HSE06 hybrid DFT predicts that N on O's site next to interstitial Cu in monoclinic HfO2 (P21/c) (charge -1, spin 1/2, on the O site with 4 Hf at a mean 2.20 Å, about C1 symmetry, nucleus: Cu with 3 O at 1.97 to 2.24 Å, 1 N at 2.11 Å and 6 Hf at 2.63 to 2.82 Å, part of the defect and with the most spin) (remark: not checked against measurements; this charge is never the stable one) has a ⁶³Cu quadrupole coupling constant C_Q of -12.0 MHz and an EFG asymmetry (V_xx − V_yy)/V_zz of 0.83.